Simulation summary

We ran r2SCAN+U and HSE06 on ZnCrRhO$_4$ (Imma) and found that its electronic permittivity is 4.99, its ionic permittivity is 4.31, its refractive index is 2.23, its birefringence is 0.111, its reflectance below the gap is 0.145 and its electronic polarisability is 10.2 Å³ per formula unit.
We ran HSE06 on MgZnNiF$_6$ (P$\bar{3}$1c) and found that its electronic permittivity is 2.25, its refractive index is 1.50, its birefringence is 0.018, its reflectance below the gap is 0.040 and its electronic polarisability is 6.90 Å³ per formula unit.